{"compound": "Ti3VO8", "space_group": "Immm, no. 71", "system": "-0.5% [010] uniaxial strain", "method": "PBE", "longest distance from O to its first shell of neighbours [Å]": 2.004, "mean transverse strain [%]": 0.068}